Simulation summary

MgNi5 (Cmmm)
functional: EAM (force field)
wavenumber of the lowest-lying optical phonon at the Brillouin zone centre (negative if imaginary): 58.11 1/cm

RhPt2Cu2Ni3 (No. 12)
functional: AM05
remark: doubtful: it includes the strain energy of another functional's geometry
E_f: -0.04 eV per atom

AlB2-type zirconium boride, Au_Zr, 1/8 substitution
functional: OFR2
electronic density of states near the Fermi level (within about 0.4 eV): 0.166 states/eV per atom

PtNi3 (No. 139), (100) facet, 3.6-Å-thick slab
functional: optB88-vdW
remark: doubtful: it includes the strain energy of another functional's geometry
surface formation energy: 2.46 J/m²

Li2TlI3 (No. 115), Vac_Tl^×, 48-atom supercell, referenced to the pure elements
functional: HSE06
remark: doubtful: it includes the strain energy of another functional's geometry
formation energy: 2.44 eV

ScV2Ga4 (No. 139), neutral vanadium antisite on the scandium site, 28 atoms per supercell
functional: r2SCAN
mean radial displacement of the defect's first coordination shell (positive outward): -0.070 angstrom
displacement d_max of the most displaced host atom: 0.070 angstrom

MgPd2As (Pnma), (001) surface, 8.4 Å film
functional: HSE06
vacuum work function: 4.61 eV

Sn5Te7 (No. 164), Sb_Sn (site 3 of 3), Sb doping level: 20%
functional: HSE06
electronic density of states near the Fermi level (within about 0.4 eV): 0.441 states/eV per atom

In6TeSeF14 (No. 8)
functional: SevenNet-0+D3(BJ) (machine-learned potential)
Γ-point frequency of the computational cell's topmost phonon branch: 439.9 1/cm

Mn2SnF6 (No. 162), (11-20) facet, 8.3-Å-thick slab
functional: PBEsol
CBM depth below vacuum: 2.83 eV

Ba3NiO4 (No. 167)
functional: LC-ωPBE
calculated maximum bandgap in the neighbourhood of the Fermi energy: 8.825 eV
calculated HOMO-LUMO energy gap ΔEHL: 8.825 eV
maximum atom-resolved spin moment: 1.470 μB

Sc2Ti2Sn2O (No. 139), (100) facet, 4.1-Å-thick slab
functional: LDA
vacuum work function: 3.60 eV

Li2O (P42/mnm), (001) surface, 18.4 Å film
functional: r2SCAN+D4
ionization potential (IP): 5.14 eV

HfCoSi (Pnma), Al substituting for Co, 1 in 8
functional: PBEsol
substitutional energy: 1.00 eV

MgCd2Hg2Te5 (No. 22)
functional: HSE06
calculated maximum bandgap in the neighbourhood of the Fermi energy: 0.987 eV
calculated HOMO-LUMO energy gap ΔEHL: 0.987 eV

B-Ta2O5 (C2/c), Zn substituting for Ta, 1 in 12
functional: PBEsol
remark: doubtful: two programs disagree under PBEsol
total magnetic moment per cell: 2.997 μB

LaPdIn4Ga2 (P4/mmm), neutral C interstitial, 32-atom cell
functional: r2SCAN+D3(BJ)
electronic density of states near the Fermi level (within about 0.4 eV): 0.310 states/eV per atom

Hf4Nb2Al3C3 (No. 15), Vac_C^× (site 2 of 2), 24 atoms per supercell
functional: optB88-vdW
electronic density of states near the Fermi level (within about 0.4 eV): 0.512 states/eV per atom

TiW2NbO8 (Cmmm)
functional: r2SCAN
volume: 11.1 Å³ per atom

Sn3GeS3Se5 (No. 156), In_Sn (site 2 of 3), 1/12 substitution
functional: HSE06
calculated maximum bandgap in the neighbourhood of the Fermi energy: 0.545 eV
calculated HOMO-LUMO energy gap ΔEHL: 0.000 eV

Ti3Ge (I4/mmm), Sn substituting for Ge, 1 in 9
functional: r2SCAN
electronic density of states near the Fermi level (within about 0.4 eV): 1.017 states/eV per atom

Nb8Ni (No. 139), (100) facet, 9.6-Å-thick slab
functional: PBEsol
vacuum work function: 3.78 eV

MoPtPdNi (No. 99)
functional: EAM (force field)
remark: doubtful: it relaxed to a cell whose proportions differ from the given one's by over 8%; without LO-TO splitting
top zone-centre optical mode: 246 1/cm

epsilon-Fe5Al8, Zn_Al (11-fold site), 1/16 substitution
functional: r2SCAN
lattice constant a: 8.775 angstrom
average bond length at the dopant site (11 nearest neighbors): 2.643 angstrom
ΔV/V (per-atom volumes): -0.019 %